Computed values

Crystal & Symmetry & Theory & Intraband plasma frequency Ω$_p$ [eV] & rms Fermi velocity √⟨v_F²⟩ [×10⁶ m/s] & N_↑(E$_F$) + N_↓(E$_F$) [per eV per atom] & λ & Transport EPC parameter & λ$_{tr}$-weighted median phonon energy [meV] \\
\hline
orthorhombic SrPtIn$_2$ & Cmcm & DFT-r2SCAN & 4.3 & 0.65 & 0.40 & 0.33 & 0.33 & 10 \\